We ran DFT-r2SCAN on wurtzite CdO in P63mc (uniaxial [1-100] strain of +2%, laterally clamped) and found that its lowest zone-center optical phonon frequency (negative if imaginary) is 60.57 cm⁻¹.
When SrNiZnAl2 in I4mm is calculated with DFT-r2SCAN, the lowest zone-center optical phonon frequency (negative if imaginary) is 122.1 cm⁻¹.
We ran DFT-PBEsol on Zr2SnN in P63/mmc and found that its lowest zone-center optical phonon frequency (negative if imaginary) is 67.83 cm⁻¹, its ab-plane electron-phonon resistivity at 300 K is 12.51 μΩ cm, its phonon-induced electrical resistivity in the c direction at 300 K is 39.00 μΩ cm, its electron-phonon coupling strength λ is 0.406 and its electron mean free path λ (300 K) is 8.009 nm.
We ran DFT-r2SCAN on CsCl2 in I4/mmm (-1.5% [100] uniaxial strain) and found that its lowest zone-center optical phonon frequency (negative if imaginary) is 20.65 cm⁻¹, its mean clamped-ion dielectric constant is 2.985 and its long-wavelength refractive index n_∞ averaged over polarisation directions is 1.728.
When Sc2RhPd in P4/mmm is calculated with MACE-MPA-0 (machine-learned potential), the lowest zone-center optical phonon frequency (negative if imaginary) is 96.16 cm⁻¹.
We ran DFT-r2SCAN on Cd6S5Te in Cm and found that its lowest zone-center optical phonon frequency (negative if imaginary) is 28.29 cm⁻¹.
When CO2 in P42/mnm (at p = 4 GPa) is calculated with rVV10, the lowest zone-center optical phonon frequency (negative if imaginary) is 144.2 cm⁻¹.
When MoCu5 in Cmmm is calculated with DFT-r2SCAN, the lowest zone-center optical phonon frequency (negative if imaginary) is -42.62 cm⁻¹.
When 2H-WTe2 (+0.8% [0001] uniaxial strain) is calculated with r2SCAN+rVV10, the lowest zone-center optical phonon frequency (negative if imaginary) is 20.44 cm⁻¹.
We ran DFT-PBEsol on YHfPdCu in F-43m and found that its lowest zone-center optical phonon frequency (negative if imaginary) is 63.73 cm⁻¹.
When wurtzite MgTe (+1.5% isotropic strain within the (0001) plane) is calculated with PET-OMAD-S+D3(BJ) (machine-learned potential), the lowest zone-center optical phonon frequency (negative if imaginary) is 31.03 cm⁻¹, the lattice thermal conductivity (κ_xx + κ_yy + κ_zz)/3 at 300 K is 6.801 W/(m·K), the κ_ph(300 K) perpendicular to the c axis is 6.720 W/(m·K), the c-axis lattice thermal conductivity at 300 K is 6.965 W/(m·K) and the average κ_L at 300 K (isotopically pure) is 7.005 W/(m·K).
When TaTi2SiC4 in P3m1 is calculated with PET-OMat-S (machine-learned potential), the lowest zone-center optical phonon frequency (negative if imaginary) is 93.60 cm⁻¹.
When InGa6P7 in R3m (-2% isotropic strain within the (0001) plane) is calculated with DFT-PBEsol, the lowest zone-center optical phonon frequency (negative if imaginary) is 39.18 cm⁻¹.
When Li2HfCl6 in P-31m is calculated with HSE06+D3, the lowest zone-center optical phonon frequency (negative if imaginary) is 86.30 cm⁻¹.
When ZrTi2O6 in Cm (at p = 2.5 GPa) is calculated with DFT-PBEsol, the lowest zone-center optical phonon frequency (negative if imaginary) is 111.0 cm⁻¹, the mean clamped-ion dielectric constant is 5.937 and the long-wavelength refractive index n_∞ averaged over polarisation directions is 2.437.
We ran SevenNet-l3i5 (machine-learned potential) on ZrNiCuSi2 in I-4m2 (+1.2% [100] uniaxial strain) and found that its lowest zone-center optical phonon frequency (negative if imaginary) is 136.5 cm⁻¹.